formula, symmetry, system, method, result
copper magnesium cobalt oxide (CuMgCoO3), No. 8, -, r²SCAN+U, maximum on-site magnetic moment 2.57 μ_B; saturation magnetization 0.40 T; energy gain of the FM state over the most stable alternative spin configuration -51 meV per magnetic atom
intermetallic Mn3FeAl11, No. 1, -, r2SCAN meta-GGA, bulk modulus 102 GPa
calcium iron tantalum nitride (Ca2Fe2TaN5), No. 113, -, r2SCAN meta-GGA, heat of formation -0.8 eV/atom
cesium platinum fluoride (Cs2PtF6), No. 164, -, HSE06 hybrid DFT, computed minimum direct band gap 4.98 eV
BaLaCoRuO6, No. 4, "double counting: fixed, kelvin: 600", "PBEsol+DMFT at 600 K with a fixed double counting, paramagnetic", largest screened local moment along one axis from paramagnetic DMFT 2.72 μ_B; highest DMFT-calculated instantaneous local moment along the quantization axis 2.78 μ_B
Mo3N4, C2/m, -, r²SCAN+rVV10, atomic volume 10 Å³ per atom
Hf2Nb2Mn6GaAl, No. 160, (01-18) face, r2SCAN meta-GGA, surface energy per unit area 2.2 J/m^2
titanium iron nitride (Ti2FeN), No. 129, -, r2SCAN meta-GGA, mass density 6.02 g cm⁻³; E_hull (compound itself excluded from the hull) 52 meV/atom; cohesion energy 5.78 eV/atom; DOS(E_F) 0.46 per eV per atom